Computed values

adsorbed HCOOH on amorphous HfO2 at an OH coverage of 6.7 groups per nm², coverage 0.84 per nm², reacted: split into CHO2 (on Hf) and H (on O), 1 O-H bond opened
functional: r2SCAN+rVV10
remark: not checked against measurements; one small patch, and a learned potential made the glass; other products may be lower
reactive adsorption energy from the gas (negative if exothermic): -1.41 eV

SOCl2 adsorbed on clean Si(100)-(2×2), primitive cell, buckled dimers, coverage 0.85 per nm², reacted: split into SO (on Si) and 2 × Cl (on Si), 2 S-Cl bonds opened
functional: rev-vdW-DF2//r2SCAN+rVV10
remark: the same calculation in r2SCAN+rVV10 missed its lab check; other products may be lower
reactive adsorption energy from the gas (negative if exothermic): -6.22 eV

SiH2(NMe2)2 adsorbed on bare Ru(0001), coverage 0.99 per nm², reacted: split into SiC4H13N2 (on Ru) and H (on Ru), 1 Si-H bond opened
functional: rev-vdW-DF2
remark: the same calculation in r2SCAN+rVV10 missed its lab check; other products may be lower
reactive adsorption energy from the gas (negative if exothermic): -3.74 eV

bare m-ZrO2(-111) with adsorbed Si2H6, coverage 0.75 per nm², reacted: split into SiH3 (on O) and SiH3 (on Zr), 1 Si-Si bond opened
functional: ωB97M-V//r2SCAN+rVV10
remark: not checked against measurements; other products may be lower
reactive adsorption energy from the gas (negative if exothermic): -1.58 eV

adsorbed NH on amorphous SiO2 at an OH coverage of 4.1 groups per nm², coverage 0.69 per nm², reacted: NH2 (with H from the surface, on O)
functional: RPBE-D3//r2SCAN+rVV10
remark: the same calculation in r2SCAN+rVV10 missed its lab check; one small patch, and a learned potential made the glass; the surface is metastable, as it has a lower form; other products may be lower
reactive adsorption energy from the gas (negative if exothermic): -2.02 eV

MeOH adsorbed on bare Mo(110), coverage 0.89 per nm², reacted: split into CH3O (on Mo) and H (on Mo), 1 O-H bond opened
functional: r2SCAN+rVV10
remark: this method missed its lab check; other products may be lower
reactive adsorption energy from the gas (negative if exothermic): -2.66 eV

trisilylamine adsorbed on bare TiN(100), coverage 0.86 per nm², reacted: its N on 1 Ti, 2 of its Si on 1 N, 4 of its H on 1 Ti, rearranged, and in the adsorbate 1 Si-H bond opened and 1 Si-H bond formed
functional: rev-vdW-DF2
remark: the same calculation in r2SCAN+rVV10 missed its lab check; other products may be lower
reactive adsorption energy from the gas (negative if exothermic): -2.06 eV

F2 on beta-Si3N4 (0001) having 6.0 NH2/nm² plus 6.0 NH/nm², coverage 0.67 per nm², reacted: split into NH2F (with NH2 from the surface, unbound) and F (on Si), 1 F-F bond opened
functional: ωB97M-V//r2SCAN+rVV10
remark: not checked against measurements
reactive adsorption energy from the gas (negative if exothermic): -4.14 eV

SiH2I2 precursor or reactant on an unpassivated cubic TaN (100) surface, distorted, coverage 0.65 per nm², reacted: split into SiH2I (on Ta) and I (on Ta), 1 I-Si bond opened
functional: rev-vdW-DF2
remark: the same calculation in r2SCAN+rVV10 missed its lab check; the thin slab distorts; the surface is metastable, as it has a lower form; other products may be lower
reactive adsorption energy from the gas (negative if exothermic): -3.41 eV

SiHMe3 adsorbed on bare α-Al2O3(0001), coverage 0.73 per nm², reacted: split into SiC2H7 (on Al and O) and CH3 (on Al), 1 Si-C bond opened
functional: r2SCAN+rVV10
remark: not checked against measurements; other products may be lower
reactive adsorption energy from the gas (negative if exothermic): -1.24 eV

XeF2 adsorbed on the bare (0001) facet of Co, coverage 1.19 per nm², reacted: split into Xe (unbound) and 2 × F (on Co), 2 Xe-F bonds opened
functional: vdW-DF2
remark: the same calculation in r2SCAN+rVV10 missed its lab check
reactive adsorption energy from the gas (negative if exothermic): -5.18 eV

hexafluorobutadiene adsorbed on bare anatase TiO2(101), coverage 0.86 per nm², reacted: 2 of its F on 1 Ti, rearranged, and in the adsorbate 1 C-C bond formed
functional: HSE06-D3//r2SCAN+rVV10
remark: not checked against measurements; other products may be lower
reactive adsorption energy from the gas (negative if exothermic): -1.07 eV